DFT results

crystal, space group, method, remark, ΔH_mix relative to Li2Al2Se3Te (C2) and Ag2Al2Se3Te (C2) [meV/atom]
LiAgAl2Se3Te, P1, HSE06, doubtful: it includes the strain energy of another functional's geometry, -2.469